Na₂Sr₅Ca₄Sn₃O₄ in #65, (110)-oriented surface by r2SCAN meta-GGA (remark: on (110), N next to Ca and Sr, H to O) → DFT-r2SCAN energy of side-by-side NH₃ dissociation products -0.83 eV
TlInO₂ in #155 by r2SCAN+rVV10 → magnetic moment per atom 0.00 μB per atom
TiSn₂O₆ in #136 by HSE06 hybrid DFT → calculated band gap E_g 3.58 eV
barium indate in #55, (010)-oriented surface by r2SCAN meta-GGA → E_surf 0.84 J/m^2
AuScO₂ in #166 by r2SCAN meta-GGA → density 8.25 g/cc, energy above the convex hull of competing phases 15 meV atom⁻¹, energy of cohesion 5.69 eV/atom
Ni₂GaGe₃ in #224 by r2SCAN meta-GGA → cell volume per atom 15.0 A^3/atom
BaLaSiN3 in Cmce by r2SCAN meta-GGA → magnetic moment per atom 0.00 μB per atom
Li₂PaBr₆ in #58, (011)-oriented surface, slab: large by the study of adsorption in HSE06 (starting from r2SCAN+rVV10's structures) → CO adsorption energy (HSE06) -0.17 eV